Simulation summary

clean Co(0001), surface Co atom (bonded to 9 Co, and to N of the adsorbate; 0.2 Å above the adsorbate-free surface's top heavy atom) beside reacted SiMe3(NHSiMe3) (split into C5H16NSi2 (on Co) and CH3 (on Co)), adsorption density 0.68 nm⁻² by RPBE ΔSCF on r²SCAN+rVV10 geometries (remark: its lab check passed, but had no case like this; its calibration, in a metal, may not carry over; other products may be lower; about the mean of a spin-split line) -> Co 2p3/2 core-level binding energy relative to E_F (calibrated against one experimental peak) 778.16 eV